{"formula": "Ta3MgB8", "sg": "P6/mmm", "xc": "DFT-PBEsol", "density of states N(E) averaged over approximately E_F ± 0.4 eV [states/eV per atom]": 0.235, "VRH shear modulus G [GPa]": 199.3, "isotropic Young's modulus in the Voigt–Reuss–Hill (VRH) scheme [GPa]": 471.7, "single-crystal elastic constant C11 [GPa]": 603.9, "single-crystal elastic constant C12 [GPa]": 77.38, "single-crystal elastic constant C13 [GPa]": 124.2}
{"formula": "InGeGaSe3", "sg": "Fmm2", "xc": "HISS", "density of states N(E) averaged over approximately E_F ± 0.4 eV [states/eV per atom]": 0.253}
{"formula": "VZrTaN3", "sg": "P3", "case": "in the TaNbVN3 lattice", "xc": "MS2", "density of states N(E) averaged over approximately E_F ± 0.4 eV [states/eV per atom]": 0.324}
{"formula": "Au4Ta", "sg": "C2/m", "case": "in the VAu4 lattice", "xc": "vdW-DF-C09", "density of states N(E) averaged over approximately E_F ± 0.4 eV [states/eV per atom]": 0.691}
{"formula": "CuCaO2", "sg": "Cmmm", "xc": "DFT-r2SCAN", "density of states N(E) averaged over approximately E_F ± 0.4 eV [states/eV per atom]": 0.177}
{"formula": "Fe2Co4NiPtB4", "sg": "Amm2", "xc": "HISS", "density of states N(E) averaged over approximately E_F ± 0.4 eV [states/eV per atom]": 0.166, "spin polarisation of the electronic states near the Fermi level [%]": 25.01, "maximum local spin moment [Bohr magnetons]": 3.448}
{"formula": "Ti3Zr3Ge2Si", "sg": "P-62m", "xc": "DFT-PBEsol", "density of states N(E) averaged over approximately E_F ± 0.4 eV [states/eV per atom]": 0.731, "VRH shear modulus G [GPa]": 85.12, "isotropic Young's modulus in the Voigt–Reuss–Hill (VRH) scheme [GPa]": 212.9, "single-crystal elastic constant C11 [GPa]": 257.9, "single-crystal elastic constant C12 [GPa]": 74.91, "single-crystal elastic constant C13 [GPa]": 106.0}
{"formula": "ordered Ta0.75Nb0.25Pt", "sg": "Fmm2", "xc": "DFT-PBEsol", "density of states N(E) averaged over approximately E_F ± 0.4 eV [states/eV per atom]": 0.759, "VRH shear modulus G [GPa]": 122.6, "isotropic Young's modulus in the Voigt–Reuss–Hill (VRH) scheme [GPa]": 318.8, "ω_max(Γ) of the simulation cell [cm⁻¹]": 231.7, "NbPt–TaPt mixing energy (Pmma endmembers as reference) [meV atom⁻¹]": -2.470, "Poisson's ratio (Voigt–Reuss–Hill average)": 0.300}
{"formula": "PtCuCo2W2Ti2", "sg": "Fmmm", "xc": "vdW-DF3-opt2", "density of states N(E) averaged over approximately E_F ± 0.4 eV [states/eV per atom]": 0.935, "TiWCoPt–TiWCoCu mixing energy (Pmmm endmembers as reference) [meV atom⁻¹]": 12.60}
{"formula": "AgCuAlIn3", "sg": "I212121", "xc": "DFT-HSE06", "density of states N(E) averaged over approximately E_F ± 0.4 eV [states/eV per atom]": 0.298, "AgCuIn4–AgCuAl4 mixing energy (P4/mmm endmembers as reference) [meV atom⁻¹]": 39.48}
{"formula": "V5TiC4N2", "sg": "C2", "xc": "DFT-r2SCAN", "density of states N(E) averaged over approximately E_F ± 0.4 eV [states/eV per atom]": 0.561, "ω_max(Γ) of the simulation cell [cm⁻¹]": 728.0, "Ti3C2N–V3C2N mixing energy (Immm endmembers as reference) [meV atom⁻¹]": 3.462}
{"formula": "Zn2Zr2CdMg", "sg": "Imma", "xc": "HSEsol", "density of states N(E) averaged over approximately E_F ± 0.4 eV [states/eV per atom]": 0.422, "MgZrZn–CdZrZn mixing energy (P4/nmm endmembers as reference) [meV atom⁻¹]": -23.08}
{"formula": "Nb5Ge", "sg": "Cmmm", "xc": "OFR2", "density of states N(E) averaged over approximately E_F ± 0.4 eV [states/eV per atom]": 0.860}
{"formula": "V2CAs2", "sg": "C2/m", "xc": "LDA (VWN)", "density of states N(E) averaged over approximately E_F ± 0.4 eV [states/eV per atom]": 0.656}
{"formula": "NiRh2CoLa2", "sg": "C2/m", "xc": "DFT-PBEsol", "density of states N(E) averaged over approximately E_F ± 0.4 eV [states/eV per atom]": 0.903, "VRH shear modulus G [GPa]": 39.82, "isotropic Young's modulus in the Voigt–Reuss–Hill (VRH) scheme [GPa]": 109.1, "ω_max(Γ) of the simulation cell [cm⁻¹]": 246.8, "La2Rh3Ni–La2Co3Ni mixing energy (R-3m endmembers as reference) [meV atom⁻¹]": -2.042, "Poisson's ratio (Voigt–Reuss–Hill average)": 0.370}
{"formula": "TiHfZrO", "sg": "Immm", "xc": "DFT-HSE06", "density of states N(E) averaged over approximately E_F ± 0.4 eV [states/eV per atom]": 0.386, "ω_max(Γ) of the simulation cell [cm⁻¹]": 542.9}